Calculated properties

[harmonic transition-state theory on optB88-vdW//rev-vdW-DF2] reaction Ir(cod)(Cp)* + H* → Ir(cod)* + CpH* on Ir(211), cod: 1,5-cyclooctadiene (remark: the same calculation in rev-vdW-DF2 missed its lab check on barriers; the saddle is only one stage's, and another may be higher; the barrier may be far too high, as the path may not begin at the reactant's lowest pose; DFT didn't follow the whole path): log₁₀(k_−1/s⁻¹), reverse step, per site with θ = 1 for each reacting adsorbate, T = 300 °C = -24.4
[harmonic transition-state theory on RPBE//rev-vdW-DF2] HCOOH* dissociation to CHOH* and O* on Rh(111) with 1.9 preadsorbed methylcyclopentadienyl groups per nm², slab cell with a surface area of 1.57 nm²: log₁₀(k_−1/s⁻¹), reverse step, per site with θ = 1 for each reacting adsorbate, T = 300 °C = 6.0, log10 of the reactive sticking coefficient at 300 °C, neglecting site blocking by the layer = -15.6
[harmonic transition-state theory on RPBE//rev-vdW-DF2] the reaction Si3H8* → SiH3SiH2* + SiH3* on Co/Si-terminated CoSi(100) precovered with 2.6 acac per nm², 1.56 nm² cell, acac: acetylacetonate: log₁₀(k_−1/s⁻¹), reverse step, per site with θ = 1 for each reacting adsorbate, T = 300 °C = 5.5, log10 of the reactive sticking coefficient at 300 °C, neglecting site blocking by the layer = -14.6
[harmonic transition-state theory on optB88-vdW//rev-vdW-DF2] reaction Ru(CH3C(O)CHC(CH2)O)(acac)(CO)2* → Ru(acac)(CO)2* + CH3C(O)CHC(CH2)O* on Ru(0001), acac: acetylacetonate (remark: the same calculation in rev-vdW-DF2 missed its lab check on barriers; a ligand is bound by another atom than usual; the barrier may be far too high, as the top wasn't joined to the reactant; no saddle, as the path falls straight to the products): log₁₀(k_−1/s⁻¹), reverse step, per site with θ = 1 for each reacting adsorbate, T = 300 °C = 5.2
[harmonic transition-state theory on r²SCAN+rVV10//rev-vdW-DF2] reaction Ni(Cp)* → Ni(cyclo[CCHCHCHCH])* + H* on Ni-terminated δ-Ni2Si(100) (axes b < a < c) (remark: the same calculation in rev-vdW-DF2 missed its lab check on barriers; an adsorbate's ring lies on the surface, and has nearly left its metal): log₁₀(k_−1/s⁻¹), reverse step, per site with θ = 1 for each reacting adsorbate, T = 300 °C = 11.2
[harmonic transition-state theory on rev-vdW-DF2] the reaction Si2H6* → SiH3SiH2* + H* on Si-terminated PtSi(011) (axes b < a < c) precovered with 15.8 Si per nm², 1.58 nm² cell (remark: this method missed its lab check on clean surfaces' barriers; the surface itself rearranges; the layer rearranges into a lower form than its reference; an adsorbed state may be short-lived; the search may have missed a lower arrangement of the layer): log₁₀(k_−1/s⁻¹), reverse step, per site with θ = 1 for each reacting adsorbate, T = 300 °C = -4.6
[harmonic transition-state theory on r²SCAN+rVV10//rev-vdW-DF2] elementary step SiH3CH3* → CH3* + SiH3* over the Si termination of Mo3Si(110) in the presence of preadsorbed bromine (7.4 atoms/nm²), slab cell with a surface area of 1.35 nm² (remark: the same calculation in rev-vdW-DF2 missed its lab check on clean surfaces' barriers; the layer rearranges into a higher form than its reference, and a lower one may exist; an adsorbed state may be short-lived): log₁₀(k_−1/s⁻¹), reverse step, per site with θ = 1 for each reacting adsorbate, T = 300 °C = 12.4
[harmonic transition-state theory on optB88-vdW//rev-vdW-DF2] fragmentation of the cyclic adsorbate C(CH2CH3)(SiI2)CHCHCHCH into ethyl-Cp and SiI2 adspecies on the cobalt/silicon-terminated (110) facet of CoSi2 (remark: the same calculation in rev-vdW-DF2 missed its lab check on barriers; an adsorbate has partly split): log₁₀(k_−1/s⁻¹), reverse step, per site with θ = 1 for each reacting adsorbate, T = 300 °C = 6.9
[harmonic transition-state theory on optB88-vdW//rev-vdW-DF2] dissociation step *SiH2(CH3)2 → *SiH2CH3 + *CH3 on the (111) facet of Pt (remark: the same calculation in rev-vdW-DF2 missed its lab check on barriers; the path may rise further; it probably has a faster way to split; only an estimate, as no saddle converged; a reactant or product has no intact minimum; further bonds break past the saddle): log₁₀(k_−1/s⁻¹), reverse step, per site with θ = 1 for each reacting adsorbate, T = 300 °C = 1.4
[harmonic transition-state theory on optB88-vdW//rev-vdW-DF2] reaction Ir(PF3)* → Ir* + PF3* on Si-terminated IrSi(011) (axes b < a < c) precovered with 10.2 P per nm², slab cell with a surface area of 1.57 nm² (remark: the same calculation in rev-vdW-DF2 missed its lab check on clean surfaces' barriers; the surface itself rearranges; the layer rearranges into a higher form than its reference, and a lower one may exist; an adsorbed state may be short-lived): log₁₀(k_−1/s⁻¹), reverse step, per site with θ = 1 for each reacting adsorbate, T = 300 °C = 10.6
[harmonic transition-state theory on rev-vdW-DF2] Mo(NH)I2* → Mo(HI)NI* on the Mo/N-terminated β-Mo2N(001) surface (remark: this method missed its lab check on barriers; the path's real top is probably higher; only an estimate, as no saddle converged): 300 °C reverse rate constant, log10(k/s⁻¹) = 12.5
[harmonic transition-state theory on r²SCAN+rVV10//rev-vdW-DF2] decomposition of NiCl2* to NiCl* + Cl* over Ni/Si-terminated NiSi(111) in the presence of coadsorbed N(CH3)2 (3.5 nm⁻²), slab cell with a surface area of 1.16 nm² (remark: the same calculation in rev-vdW-DF2 missed its lab check on clean surfaces' barriers; the layer rearranges into a higher form than its reference, and a lower one may exist): log₁₀(k_−1/s⁻¹), reverse step, per site with θ = 1 for each reacting adsorbate, T = 300 °C = 0.0, log10 of the reactive sticking coefficient at 300 °C, neglecting site blocking by the layer = 0.0
[harmonic transition-state theory on RPBE//rev-vdW-DF2] the reaction Si3H8* → SiH3SiH2* + SiH3* on Si-terminated NiSi2(111) precovered with 5.2 CH2CHCH2 per nm², 1.15 nm² cell (remark: the surface itself rearranges; the layer rearranges into a higher form than its reference, and a lower one may exist; the layer has a lower arrangement that the search missed; the search may have missed a lower arrangement of the layer; no saddle, and the path may rise further): log₁₀(k_−1/s⁻¹), reverse step, per site with θ = 1 for each reacting adsorbate, T = 300 °C = 3.0
[harmonic transition-state theory on RPBE//rev-vdW-DF2] the reaction Si3H8* → SiH3SiH2* + SiH3* on Si-terminated TaSi2(10-12) precovered with 11.8 Si per nm², 1.53 nm² cell: log₁₀(k_−1/s⁻¹), reverse step, per site with θ = 1 for each reacting adsorbate, T = 300 °C = -12.5, log10 γ at 300 °C, γ = reaction probability per gas-surface collision = -19.7
[harmonic transition-state theory on RPBE//rev-vdW-DF2] the reaction Al(Me-amd)(C2H5)2* → Al(Me-amd)(C2H5)* + C2H5* on Al-terminated NiAl(100), Me-amd: N,N'-dimethylacetamidinate: log₁₀(k_−1/s⁻¹), reverse step, per site with θ = 1 for each reacting adsorbate, T = 300 °C = 0.1, log10 γ at 300 °C, γ = reaction probability per gas-surface collision = -5.1
[harmonic transition-state theory on rev-vdW-DF2] the reaction Ru(chd)(CO)3* → Ru(cyclo[CH2CHCHCHCHCH])(CO)3* + H* on Ru/Si-terminated CsCl-type RuSi(110), chd: 1,3-cyclohexadiene (remark: this method missed its lab check on barriers; an adsorbate's ring lies on the surface, and has nearly left its metal; the barrier may be too low, as DFT didn't follow the whole path; the barrier may be far too high, as the path may not begin at the reactant's lowest pose): log₁₀(k_−1/s⁻¹), reverse step, per site with θ = 1 for each reacting adsorbate, T = 300 °C = -3.5
[harmonic transition-state theory on r²SCAN+rVV10//rev-vdW-DF2] the reaction Ni(CH3N(CH3)CH2C(CH3)O)(dmap)* → Ni(dmap)* + CH3N(CH3)CH2C(CH3)O* on Al-terminated Ni2Al3(10-11), dmap: 1-dimethylamino-2-propoxide (remark: the same calculation in rev-vdW-DF2 missed its lab check on barriers): log₁₀(k_−1/s⁻¹), reverse step, per site with θ = 1 for each reacting adsorbate, T = 300 °C = -3.7
[harmonic transition-state theory on optB88-vdW//rev-vdW-DF2] reaction Si2H6* + Cl* → SiH3SiH2* + HCl* on Si-terminated MnP-type RhSi(011) (axes b < a < c) precovered with 8.8 Cl per nm², slab cell with a surface area of 1.58 nm² (remark: the same calculation in rev-vdW-DF2 missed its lab check on clean surfaces' barriers; an adsorbed state may be short-lived; DFT didn't follow the whole path): log₁₀(k_−1/s⁻¹), reverse step, per site with θ = 1 for each reacting adsorbate, T = 300 °C = 4.0
[harmonic transition-state theory on RPBE//rev-vdW-DF2] reaction AlH(CH3)2* → AlH(CH3)* + CH3* on Al-terminated RuAl(100) precovered with 2.5 (EtCp) per nm², slab cell with a surface area of 1.61 nm² (remark: the layer rearranges into a higher form than its reference, and a lower one may exist; the barrier may be too high, as the path starts above the reactants' lowest state; the search may have missed a lower arrangement of the layer; the barrier may be too low, as DFT didn't follow the whole path): log₁₀(k_−1/s⁻¹), reverse step, per site with θ = 1 for each reacting adsorbate, T = 300 °C = 2.5
[harmonic transition-state theory on rev-vdW-DF2] conversion of adsorbed MoCl4 and adsorbed SiH3 into adsorbed MoCl3 and adsorbed SiH3Cl on Si-terminated Mo5Si3(110) (remark: this method missed its lab check on barriers; the barrier may be far too high, as the path may not begin at the reactant's lowest pose; the path may not begin at the reactant's pose): log₁₀(k_−1/s⁻¹), reverse step, per site with θ = 1 for each reacting adsorbate, T = 300 °C = -3.6
[harmonic transition-state theory on r²SCAN+rVV10//rev-vdW-DF2] Zn(C2H5)2Br* → Zn(C2H5)2* + Br* on W(110) (remark: the same calculation in rev-vdW-DF2 missed its lab check on barriers; only an estimate, as no saddle converged; a reactant or product has no intact minimum): log₁₀(k_−1/s⁻¹), reverse step, per site with θ = 1 for each reacting adsorbate, T = 300 °C = -10.1
[harmonic transition-state theory on rev-vdW-DF2] decomposition of CH4* to CH3* + H* over Al/Co-terminated CoAl(110) in the presence of coadsorbed AlCl (4.4 nm⁻²), slab cell with a surface area of 0.91 nm² (remark: this method missed its lab check on clean surfaces' barriers): log₁₀(k_−1/s⁻¹), reverse step, per site with θ = 1 for each reacting adsorbate, T = 300 °C = 4.9, log10 of the reactive sticking coefficient at 300 °C, neglecting site blocking by the layer = -4.6
[harmonic transition-state theory on optB88-vdW//rev-vdW-DF2] the reaction Si2H6* → SiH3SiH2* + H* on Mo(321) precovered with 5.4 Si per nm², 1.11 nm² cell (remark: the same calculation in rev-vdW-DF2 missed its lab check on clean surfaces' barriers; a bond is so stretched that an adsorbate may be little more than its pieces): log₁₀(k_−1/s⁻¹), reverse step, per site with θ = 1 for each reacting adsorbate, T = 300 °C = 5.3